Computed values

Formula, Space group, Theory, Mean atoms-in-molecules (AIM) charge on Cu [e], Mean atoms-in-molecules (AIM) charge on Ni [e], Mean atoms-in-molecules (AIM) charge on F [e]
CuF2Ni, R-3m, r2SCAN+U+rVV10, 0.05, 1.44, -0.74